binary-encounter-Bethe (BEB) theory on G0W0 levels//ωB97X-D3(BJ) gives gaseous BeMe2 (name: dimethylberyllium) (remark: this method missed its lab check) a peak total electron-impact ionization cross section of 8.58 Å².
binary-encounter-Bethe (BEB) theory on G0W0 levels//ωB97X-D3(BJ) gives gaseous MoO2ClBr (name: bromochlorodioxomolybdenum) (remark: not checked against measurements) a peak total electron-impact ionization cross section of 14.0 Å² and an electron energy at the peak of the ionization cross section of 79 eV.
binary-encounter-Bethe (BEB) theory on G0W0 levels//ωB97X-D3(BJ) predicts that gaseous P(OH)2 (name: dihydroxophosphorus) (remark: this method missed its lab check) has a peak total electron-impact ionization cross section of 7.42 Å².
binary-encounter-Bethe (BEB) theory on Hartree-Fock orbitals with an ωB97M-V threshold gives gaseous SnFBr (name: bromofluorotin) (remark: this method missed its lab check) a peak total electron-impact ionization cross section of 8.45 Å².
binary-encounter-Bethe (BEB) theory on Hartree-Fock orbitals with an ωB97M-V threshold gives gaseous SnMe(OMe)3 (name: trimethoxo(methyl)tin) (remark: this method missed its lab check) a peak total electron-impact ionization cross section of 19.4 Å².
binary-encounter-Bethe (BEB) theory on G0W0 levels//ωB97X-D3(BJ) predicts that gaseous APTES (name: (3-aminopropyl)triethoxysilane) (remark: this method missed its lab check) has a peak total electron-impact ionization cross section of 37.1 Å².
binary-encounter-Bethe (BEB) theory on Hartree-Fock orbitals with an ωB97M-V threshold gives gaseous GeCl2(OH) (name: dichloro(hydroxo)germanium) (remark: this method missed its lab check) a peak total electron-impact ionization cross section of 10.5 Å².
binary-encounter-Bethe (BEB) theory on G0W0 levels//ωB97X-D3(BJ) predicts that gaseous CoS (name: cobalt monosulfide) (remark: not checked against measurements) has a peak total electron-impact ionization cross section of 8.23 Å² and an electron energy at the peak of the ionization cross section of 76 eV.
binary-encounter-Bethe (BEB) theory on G0W0 levels//ωB97X-D3(BJ) gives gaseous SiCl3(dmae) (name: trichloro(2-dimethylaminoethoxy)silane) (remark: this method missed its lab check) a peak total electron-impact ionization cross section of 28.1 Å².
binary-encounter-Bethe (BEB) theory on Hartree-Fock orbitals with an ωB97M-V threshold predicts that gaseous SiH2(NMe2) (name: (dimethylamido)dihydridosilicon) (remark: this method missed its lab check) has a peak total electron-impact ionization cross section of 11.8 Å².
binary-encounter-Bethe (BEB) theory on G0W0 levels//ωB97X-D3(BJ) predicts that gaseous CClBr3 (name: tribromochloromethane) (remark: this method missed its lab check) has a peak total electron-impact ionization cross section of 17.8 Å².
binary-encounter-Bethe (BEB) theory on G0W0 levels//ωB97X-D3(BJ) predicts that gaseous PH2(NEtMe) (name: (ethylmethylamino)phosphine) (remark: this method missed its lab check) has a peak total electron-impact ionization cross section of 15.9 Å².
binary-encounter-Bethe (BEB) theory on Hartree-Fock orbitals with an ωB97M-V threshold predicts that gaseous CHFI (name: fluoroiodomethyl radical) (remark: this method missed its lab check) has a peak total electron-impact ionization cross section of 7.83 Å².
binary-encounter-Bethe (BEB) theory on G0W0 levels//ωB97X-D3(BJ) gives gaseous WPhF5 (name: pentafluoro(phenyl)tungsten) (remark: not checked against measurements) a peak total electron-impact ionization cross section of 22.8 Å² and an electron energy at the peak of the ionization cross section of 91 eV.
binary-encounter-Bethe (BEB) theory on G0W0 levels//ωB97X-D3(BJ) predicts that gaseous BeH2 (name: beryllium dihydride) (remark: this method missed its lab check) has a peak total electron-impact ionization cross section of 2.99 Å².
binary-encounter-Bethe (BEB) theory on Hartree-Fock orbitals with an ωB97M-V threshold predicts that gaseous As4 (name: tetraarsenic) (remark: this method missed its lab check) has a peak total electron-impact ionization cross section of 16.9 Å².
binary-encounter-Bethe (BEB) theory on G0W0 levels//ωB97X-D3(BJ) predicts that gaseous Re(O)H (name: hydridooxorhenium) (remark: not checked against measurements; a ground state's spin is unsure) has a peak total electron-impact ionization cross section of 8.06 Å² and an electron energy at the peak of the ionization cross section of 72 eV.
binary-encounter-Bethe (BEB) theory on G0W0 levels//ωB97X-D3(BJ) gives gaseous NbCl4 (name: niobium tetrachloride) (remark: not checked against measurements) a peak total electron-impact ionization cross section of 18.0 Å² and an electron energy at the peak of the ionization cross section of 69 eV.
binary-encounter-Bethe (BEB) theory on G0W0 levels//ωB97X-D3(BJ) gives gaseous ScHCl2 (name: dichlorohydridoscandium) (remark: not checked against measurements) a peak total electron-impact ionization cross section of 11.0 Å² and an electron energy at the peak of the ionization cross section of 68 eV.
binary-encounter-Bethe (BEB) theory on G0W0 levels//ωB97X-D3(BJ) predicts that gaseous dmap (name: 1-dimethylamino-2-propoxyl radical) (remark: this method missed its lab check) has a peak total electron-impact ionization cross section of 18.5 Å².
binary-encounter-Bethe (BEB) theory on G0W0 levels//ωB97X-D3(BJ) predicts that gaseous FeCl(CO) (name: carbonylchloroiron) (remark: not checked against measurements) has a peak total electron-impact ionization cross section of 10.2 Å² and an electron energy at the peak of the ionization cross section of 89 eV.
binary-encounter-Bethe (BEB) theory on G0W0 levels//ωB97X-D3(BJ) predicts that gaseous HfCl4(py) (name: tetrachloro(pyridine)hafnium) (remark: not checked against measurements) has a peak total electron-impact ionization cross section of 30.7 Å² and an electron energy at the peak of the ionization cross section of 71 eV.
binary-encounter-Bethe (BEB) theory on G0W0 levels//ωB97X-D3(BJ) gives gaseous Mo(cod)(CO) (name: carbonyl(1,5-cyclooctadiene)molybdenum) (remark: not checked against measurements) a peak total electron-impact ionization cross section of 33.2 Å² and an electron energy at the peak of the ionization cross section of 70 eV.
binary-encounter-Bethe (BEB) theory on G0W0 levels//ωB97X-D3(BJ) gives gaseous TaOCl (name: chlorooxotantalum) (remark: not checked against measurements; a ground state's spin is unsure; spin-contaminated; lacks the spin-orbit correction) a peak total electron-impact ionization cross section of 10.1 Å² and an electron energy at the peak of the ionization cross section of 71 eV.